Calculated properties

## amorphous form of InGaZnO4, In atom (neighbours O at 2.09, 2.10, 2.11, 2.11 and 2.18 Å; nearest metal In at 3.05 Å; 2.42 Å from the defect) at an O vacancy (charge +2; the missing O was bonded to 2 In, 1 Ga and 1 Zn; nearest metals Ga at 2.2 Å, Zn at 2.4 Å, In at 2.4 Å, In at 3.0 Å and Zn at 3.4 Å)
r²SCAN results
remark: such values missed their lab check, which had only other elements; a learned potential made the glass
¹¹⁵In quadrupole coupling C_Q (eQV_zz/h): 140 MHz
ηQ: 0.60